r²SCAN-D4//ωB97X-D3(BJ) run on gas-phase reaction Si(CH3)3(OCH3) + SiCl(OSiH3)3 → SiCl(CH3)3 + Si(OCH3)(OSiH3)3, second reactant: a molecular model of a chloride; surface modeled: silica (remark: not checked against measurements; part of the path wasn't followed, so the barrier may be higher; a lower saddle may exist) finished: activation enthalpy at 298 K (from separated reactants, singlet path) = 100.2 kJ/mol
RPBE on r²SCAN+rVV10 geometries run on FE Hf0.5Zr0.5O2(111) (Pca2_1) between (111)-oriented platinum plates with no voltage across them, 6 cation planes thick, ordered alloy, fcc Pt strained to fit the film, abrupt single-domain model, polarization counted from cubic fluorite, with 1/2 N added for each outermost cation at its top interface (remark: not checked against measurements; an electrode reconstructed; such voltages were far off in lab checks, mostly with the wrong sign) finished: built-in voltage (top electron barrier minus bottom, at zero displacement field) = 0.09 V
LAK on r²SCAN geometries run on amorphous ternary oxide containing indium and zinc in a mole ratio of 1 to 3, O atom (bonded to 4 Zn; 3.81 Å from the defect) at two interstitial H from a split H2 (charge 0; as one H on metal and a hydroxyl; the metals nearest to either H are Zn at 1.6 Å, Zn at 2.3 Å, Zn at 2.4 Å, Zn at 2.4 Å and Zn at 2.6 Å) (remark: such values missed their lab check; a learned potential made the glass) finished: quadrupole coupling C_Q of ¹⁷O = -0.69 MHz
PBEsol ΔSCF on HSE06 geometries run on monoclinic HfO2(001)/amorphous SiO2 stack, O atom (bonded to 1 Si at 1.60 Å and 2 Hf at 2.24 to 2.27 Å; 3.6 Å from the defect's centre; at the interface) at interstitial H (charge +1; 3.3 Å into the amorphous SiO2 from the interface) in a stack (remark: atoms' shifts narrowly missed their lab check; one small model of the interface) finished: core-level O 1s binding-energy shift (relative to the mean line inside the monoclinic HfO2 without the defect) = 1.74 eV, initial-state part of the O 1s shift (relative to the mean line inside the monoclinic HfO2 without the defect) = 0.96 eV, final-state (screening) part of the O 1s shift (relative to the mean line inside the monoclinic HfO2 without the defect) = 0.78 eV
r2SCAN run on amorphous ternary oxide containing indium and zinc in a mole ratio of 1 to 2, 13 O atoms (those within 4 Å of the defect) at an O vacancy holding one H (charge +1; as H on metal; the missing O was bonded to 1 In and 3 Zn; nearest metals Zn at 1.7 Å, In at 1.9 Å, Zn at 2.2 Å, Zn at 2.7 Å and In at 3.3 Å) (remark: not checked against measurements; a learned potential made the glass; without the cell's charged background, about 0.2 eV higher per unit of positive charge) finished: mean initial-state O 1s binding-energy shift (relative to the same atoms without the defect) = 0.08 eV
rev-vdW-DF2 run on Ta(110) (clean surface), ordered monolayer of the phosphonic acid C11H25O3P (R-PO(OH)2 → RPO3H* + ½ H2, R = undecyl), areal density 3.72 nm⁻², 2-molecule supercell (remark: this kind of calculation missed its lab check) finished: monolayer thickness (from the uncoated surface's top atom to the molecules', not counting H) = 12.7 Å
RPBE//rev-vdW-DF2 run on reaction Ir(EtCp)(CO)2* → Ir(cyclo[C(CHCH3)CHCHCHCH])(CO)2* + H* on Ir(111) precovered with 7.4 O per nm², surface cell area 1.61 nm² finished: energy of the transition state relative to the gas-phase reactant = 1.95 eV, energy of the transition state less that on the clean surface, both relative to the gas = 2.41 eV
rev-vdW-DF2 run on CH3CH2OH* on Rh(111) at an EtCp precoverage of 1.9 nm⁻², surface cell area 1.57 nm² finished: net Bader charge on the adsorbate = -0.08 e, work function change on adsorption = 0.18 eV, highest harmonic wavenumber of the adsorbate = 3263 cm-1
RPBE on r²SCAN geometries run on tetragonal Ru2Al3 in I4/mmm, La(Al), most stable of the symmetry-inequivalent sites (remark: not checked against measurements) finished: solution energy (against bulk La and bulk Al) = 3.09 eV
r2SCAN run on amorphous In-Ga-Zn-O (In:Ga:Zn = 3:2:1), O atom (bonded to 2 In and 2 Zn; 3.43 Å from the defect) at an O vacancy (charge +2; the missing O was bonded to 1 In, 2 Ga and 1 Zn; nearest metals Zn at 2.4 Å, Ga at 2.5 Å, In at 2.8 Å, Ga at 2.9 Å and Ga at 3.5 Å) (remark: such values missed their lab check; a learned potential made the glass; the sign means little, as η is near 1) finished: quadrupole coupling C_Q of ¹⁷O = 2.99 MHz, field-gradient asymmetry η = 0.90
ωB97M-V/SMD//B3LYP-D4 run on the aqueous cleavage of the Si-O bond of Si(OH)3-OAl(OH)2(H2O) (a cluster model of a silicate of Al) by water, 3 further explicit waters, in pure water, associative path (remark: this method missed its lab check; includes the metal's uptake of water; the metal may hold too few waters; forms with a further bridge, which can be much lower, were left out) finished: electronic energy of the second transition state relative to the separated reactants (H transfer) = -7.5 kJ/mol
harmonic transition-state theory on r²SCAN+rVV10//rev-vdW-DF2 run on splitting of surface-bound CH3OH into surface-bound CH2OH and H on the ruthenium (0001) surface already carrying 1.9 cyclopentadienyl ligands per square nanometer, surface cell area 1.59 nm² (remark: the same calculation in rev-vdW-DF2 missed its lab check on clean surfaces' barriers; any barrier to entering the layer is left out) finished: log10 of the reaction probability per collision from the gas (300 °C, if the layer doesn't block it) = -2.8